tetragonal Ag2ZnSnS4 in P-42c, no. 112 / MACE-MPA-0 (machine-learned potential) / energy of formation: -0.4 eV per atom
trigonal Ru6PtNi2 in P-3m1, no. 164 / r2SCAN (remark: doubtful: it includes the strain energy of another functional's geometry) / energy of formation: 0.1 eV per atom
tetragonal WCu3 in I4/mmm, no. 139 / r2SCAN / energy of formation: 0.5 eV per atom
NaLiMnS2 in Cm / r2SCAN+rVV10 / energy of formation: -1.4 eV per atom